First-principles data

ordered Sn₀.₁Si₀.₉ (I4̄) by PBEsol → hole mass (harmonic mean over directions) 0.208 m_e
rock-salt NaBr (Fm-3m) by LDA → hole mass (harmonic mean over directions) 0.926 m_e
ordered InSe₀.₅S₀.₅ (P3m1) by PBE+D3(BJ) → hole mass (harmonic mean over directions) 0.189 m_e
beta-bismuth monoiodide, +3% biaxial strain parallel to (001) by PBE+D3(BJ) (remark: doubtful) → hole mass (harmonic mean over directions) 0.523 m_e
SnPtS₂Se₂, isolated sheet, isotropic in-plane strain of +2.4% by PBE → hole mass (harmonic mean over directions) 0.479 m_e, energy relative to the unstrained cell 11.70 meV/atom, mean in-plane stress, positive in tension 1.954 N/m
B2CS (R3m) by PBEsol → hole mass (harmonic mean over directions) 0.407 m_e, shear modulus (Hill average) 145.5 GPa, Young's modulus (Hill average) 329.3 GPa, elastic constant C11 530.1 GPa, elastic constant C12 65.42 GPa
ordered AlP₀.₅Sb₀.₅ (R3m) by PBEsol → hole mass (harmonic mean over directions) 0.227 m_e
CaMg₃H₈ (Immm), pressure: 4.5 GPa by PBE+D3(BJ) → hole mass (harmonic mean over directions) 0.772 m_e
ordered Sn₀.₂₅Si₀.₇₅O₂ (P3m1) by PBEsol → hole mass (harmonic mean over directions) 1.916 m_e
ordered Ba₀.₅Sr₀.₅Hf₀.₅Zr₀.₅O₃ (Pmmm) by LDA (remark: doubtful) → hole mass (harmonic mean over directions) 1.192 m_e
LaGaSc₂O₆ (R3), -3.6% biaxial strain parallel to (101̄0) by PBE → hole mass (harmonic mean over directions) 1.737 m_e, mean in-plane stress, positive in tension -9.303 GPa
ordered In₀.₂₅Ga₀.₂₅Al₀.₅N (P4̄2m), +3% biaxial strain parallel to (100) by LDA → hole mass (harmonic mean over directions) 0.474 m_e, energy relative to the unstrained cell 14.15 meV/atom, mean in-plane stress, positive in tension 6.404 GPa
Sc₂InAl₃Cd₃O₁₂ (Cm) by LAK (remark: doubtful) → hole mass (harmonic mean over directions) 3.848 m_e
CdZnSnGeO6 (R3), +1.8% shear strain between [0001] and [1-100] by PBEsol (remark: doubtful) → hole mass (harmonic mean over directions) 2.376 m_e
La₂Si₃O₉ (P6₃/m) by PBE → hole mass (harmonic mean over directions) 2.622 m_e
Pb5S3Te2 (R-3m) by PBEsol (remark: doubtful) → hole mass (harmonic mean over directions) 0.108 m_e